DFT results

MgIr2Si2 in I4/mmm by r2SCAN → Im ε_inter at ħω = 0.5 eV 30, Im ε_inter at ħω = 0.75 eV 21, Im ε_inter at ħω = 1 eV 25, Im ε_inter at ħω = 1.25 eV 19, Im ε_inter at ħω = 1.5 eV 13, Im ε_inter at ħω = 2 eV 21